TASK predicts that rhombohedral AgYS₂ (space group R3m) has a directional harmonic mean hole mass ⟨1/mh*⟩⁻¹ of 0.732 mₑ and an optical transition energy (median) of 6.890 eV. RPA@r2SCAN gives rhombohedral Li₃MoO₃H₃ (space group R3) a formation enthalpy of -1.22 eV per atom. mBJ predicts that pyrite-type GeN₂ has a directional harmonic mean hole mass ⟨1/mh*⟩⁻¹ of 0.550 mₑ and an optical transition energy (median) of 9.826 eV. GGA-PBEsol predicts that monoclinic BaAl₂PbO₆ (space group P2₁/c) (at a pressure of 2.5 GPa) has an atomic volume of 13.7 Å³ per atom. r²SCAN gives full-Heusler TiFe₂Ge (space group Fm3̄m) an atomic volume of 11.8 Å³ per atom. MACE-MPA-0 (machine-learned potential) predicts that hexagonal MgYNi₂ (space group P6₃/mmc) has a polycrystalline shear modulus in the Voigt-Reuss-Hill approximation of 31.53 GPa, an E_VRH of 83.72 GPa, an elastic constant C11 of 120.3 GPa, an elastic constant C12 of 58.25 GPa, an elastic constant C13 of 65.33 GPa and an elastic constant C33 of 109.6 GPa. AM05 predicts that cubic Mn₄FeRu₃Ni₄In₄ (space group P4̄3m) has a magnetization M of 1.10 μB per atom. GGA-PBEsol predicts that hexagonal TaWN₂ (space group P6̄m2) (under biaxial strain of -2.4% in the (0001) plane) has an atomic volume of 10.0 Å³ per atom. r²SCAN predicts that orthorhombic Na₄Si₃Ge (space group Pmm2) (under biaxial strain of -0.5% in the (010) plane) has a lattice parameter along the a axis of 3.803 Å, a b-axis lattice constant of 4.701 Å, a c of 10.61 Å, a volumetric mass density of 2.178 g/cc, an average nearest-neighbor distance of 2.701 Å and a minimum first-shell distance around Na of 3.057 Å. r²SCAN predicts that monoclinic zinc antimonate (ZnSb₂O₆) (space group C2/m) has an electron effective mass m* of 0.25 mₑ. HSE predicts that tetragonal Sr₂Sc₂O₅ (space group P4/mmm) (using the Sr₂Lu₂O₅ cell parameters) has a computed energy band gap of 3.39 eV. GGA-PBEsol predicts that orthorhombic Cd₄S₂SeTe (space group Pmm2) has a total energy with respect to the P4̄m2-ordered phase of -3.115 meV per atom. mBEEF predicts that CsCrSO6 (space group P312) (on the lattice of CsMoSO6) has a largest local spin magnetic moment μ_spin of 1.383 Bohr magnetons. GGA-PBEsol gives monoclinic Al₂Ga₃N₃As₂ (space group C2) (under biaxial strain of +1.5% in the (001) plane) (remark: doubtful) a directional harmonic mean hole mass ⟨1/mh*⟩⁻¹ of 0.283 mₑ. TASK gives monoclinic Sr₂MnWO₆ (space group P2₁/c) (remark: not the ground state) a magnetization M of 0.50 μB per atom. LDA gives Sr2Mo2CP2 (space group C2/m) (+2% biaxial strain in the (100) plane, other dimensions held) a density of electronic states g(E) within roughly 0.2 eV on either side of the Fermi level of 0.723 states/eV per atom.